Within HSE06 ΔSCF on r²SCAN+rVV10 geometries, an F atom (bonded to Si; accepting an H bond from O; one of 2 alike) of intact adsorbed SiF2 on (0001)-oriented α-Al₂O₃ with its surface hydroxylated to 15.3 bridging OH per nm² (coverage 0.73 per nm²) (remark: not checked against measurements) is found to have a F 1s core-level shift with respect to Si-bound F in gaseous SiF₂ of -3.28 eV.
An F atom (bonded to Si of the surface) of reacted WF6 (split into F5W (on Si) and F (on Si)) on bare (010) surface of NiSi (space group Pnma, b < a and b < c) (coverage 0.89 per nm²) was studied in RPBE ΔSCF on r²SCAN+rVV10 geometries (remark: not checked against measurements; the thin slab distorts; the surface is metastable, as it has a lower form; other products may be lower), where its F 1s XPS chemical shift referenced to F bonded to W in the free WF₆ molecule after addition of the adsorbate-free surface's work function equals -3.65 eV.